First-principles data

1. Ba6Mg11F34 (No. 2): r²SCAN elastic constant (C45) -0.2 GPa, elastic constant (C46) 2.4 GPa, elastic constant (C56) 2.2 GPa
2. InWO4F (No. 12): r²SCAN hole mass (along b) 3.4 m_e, hole mass (normal to the ab plane) 6.6 m_e, hole mass (along a) 8.4 m_e
3. FeCoPt2 (No. 139): r2SCAN with spin–orbit coupling magnetic anisotropy constant 9.88 MJ/m³, magnetic anisotropy energy 1.7 meV per magnetic atom, magnetic anisotropy field 20 T, magnetic hardness parameter 2.77, bound on the energy product 321 kJ/m³, spin magnetisation 1.27 T
4. NdTaO4 (No. 14): r²SCAN elastic constant (C44) 116 GPa, elastic constant (C55) 59.3 GPa, elastic constant (C66) 9.3 GPa, elastic constant (C15) 8.0 GPa, elastic constant (C25) 16.3 GPa, elastic constant (C35) -12.1 GPa
5. RbCaPSe4 (No. 11): r2SCAN with spin–orbit coupling r2SCAN gap with the coupling 1.94 eV
6. Fr2TlGdF6 (No. 225): r²SCAN magnetisation 0.35 T
7. YPuCl6 (C2): r2SCAN+rVV10 magnetisation 0.24 T
8. CaAg10Al2 (No. 69): r²SCAN mean Bader basin volume (Ca) 14.7 Å³, mean Bader basin volume (Ag) 20.1 Å³, mean Bader basin volume (Al) 11.8 Å³
9. RbTl2TaBr8 (No. 10): r2SCAN+rVV10 electron mass (at 11° from c) 1.4 m_e, electron mass (at 11° from the normal to the bc plane) 2.0 m_e, electron mass (along b) 7.0 m_e
10. MnP4O12 (Pbcn): r2SCAN+U calculated band gap 1.96 eV
11. RbSbBr6 (No. 15): r2SCAN+rVV10 nearest neighbours (Sb–Br) 2.57 Å, nearest neighbours (Rb–Br) 3.63 Å
12. RbPO3 (No. 14): r²SCAN energy above hull 0.0 meV/atom, cohesive energy 4.98 eV/atom, density 3.05 g/cm³
13. Pu2Br2Cl3 (C2/m): r2SCAN+rVV10 shifted to the HSE06 gap refractive index at 589 nm (at 52° from c) 1.81, refractive index at 589 nm (at 31° from a) 2.28, refractive index at 589 nm (along b) 2.30
14. La3PtIn11 (No. 123): r²SCAN nearest neighbours (Pt–In) 2.81 Å, nearest neighbours (In–In) 2.99 Å, nearest neighbours (La–In) 3.31 Å
15. CsSrYCl6 (No. 149): r2SCAN+rVV10 electron mass (in the ab plane) 4.6 m_e, electron mass (along c) 7.8 m_e
16. Sr2PdPt3Zn4 (No. 115): r²SCAN mean Bader basin volume (Sr) 18.0 Å³, mean Bader basin volume (Pd) 20.8 Å³, mean Bader basin volume (Pt) 26.7 Å³, mean Bader basin volume (Zn) 14.4 Å³